Simulation summary

Within r²SCAN+rVV10, monoclinic Sc2O2Te in P21/m is found to have a mass density of 4.90 g/cm3 and a crystal binding energy relative to isolated atoms of 6.41 eV/atom. tetragonal LuScTi4Ni8Pd10 in P4/mmm was studied in r2SCAN, where its mass density equals 9.77 g/cm3, its energy above the lowest-energy combination of other phases equals 101 meV atom⁻¹, its crystal binding energy relative to isolated atoms equals 4.94 eV/atom and its N(EF) equals 0.27 per eV per atom. monoclinic LaAlBr6 in C2/c was studied in r2SCAN, where its mass density equals 3.09 g/cm3, its energy above the lowest-energy combination of other phases equals 54 meV atom⁻¹ and its crystal binding energy relative to isolated atoms equals 3.68 eV/atom. Within r2SCAN, orthorhombic Ba2LuGaSe5 in Cmc21 is found to have a mass density of 5.76 g/cm3, an energy above the lowest-energy combination of other phases of 6 meV atom⁻¹ and a crystal binding energy relative to isolated atoms of 4.55 eV/atom.